Task: estimate the r2SCAN with HSE06 band edges result for Mn on the Li site (Mn$_{\mathrm{Li}}$) in LiTa$_3$O$_8$ (C2/c) (remark: further charges may be stable).
Answer: zero-phonon line for electron capture in charge state +2 2.56 eV, Franck–Condon shift for electron capture at charge +2 1.13 eV, average phonon energy ⟨ħω⟩ for electron trapping at a defect of charge +2 70 meV, HR factor S, lower limit (e⁻ capture, charge state +2) 16.3, classical electron capture barrier ΔE$_b$ (initial charge +2) 0.45 eV and vertical emission energy for radiative electron capture by the +2 state 1.43 eV

Q: What does r2SCAN with HSE06 band edges give for AuSbO$_3$ (C2/m) (remark: only lower bounds; The perfect crystal gains by a distortion that a defect or a carrier set off in another calculation, so it is probably unstable at 0 K, and these numbers are for the undistorted form)?
A: The Fermi-level limit for hole doping measured upward from the top of the valence band is -1.62 eV and the n-type Fermi-level limit below the conduction band edge is -0.81 eV.